[r2SCANh] Zn3As2 [Cmcm]: E_f = -0.2 eV per atom; vs experiment: Zn3As2 (tetragonal): formation enthalpy -134.7 kJ/mol (298 K)
[DFT-r2SCAN] Ag2CdSnSe4 [Pmn21]: density ρ = 5.65 g cm⁻³, ΔE vs. competing phases = -9 meV atom⁻¹, cohesion energy = 2.94 eV per atom; vs experiment: Ag2CdSnSe4 (orthorhombic, Cmc21): density 5.821 g/cm³ (calculated from X-ray lattice parameters)
[DFT-r2SCAN] Pt5SiSb [No. 123]: ωp,mid/ωp,max (principal values) = 0.76, solar absorptance of a flat surface = 41 %, luminous transmittance in daylight (10 nm film) = 15 %, localized surface plasmon resonance quality factor −ε1/ε2 at 532 nm = 0.00, reflectance at 532 nm = 58 %, reflectance difference between polarizations at 532 nm = 1 points
[DFT-r2SCAN] ZrNb2Ge6 [No. 21]: bulk modulus = 143 GPa
[DFT-r2SCAN] iron tetraboride (100) [No. 137], spin polarisation off: ionization potential = 5.1 eV
[DFT-r2SCAN] ScAsO4 [Cmmm], (111) surface: ionization potential = 7.5 eV
[rev-vdW-DF2] Nb2S [No. 123]: mean atomic volume = 17 A^3/atom
[r2SCAN+rVV10] Tl4SrPbTi2S8 [No. 3]: pressure dependence of the mean index of refraction d⟨n⟩/dP = 45.61 10⁻³ per GPa, maximum acousto-optic figure of merit M2 for longitudinal waves = 127.27 10⁻¹⁵ s³/kg, largest Brillouin scattering figure of merit n⁷p²/ρv = 2009 10⁻⁹ m² s/kg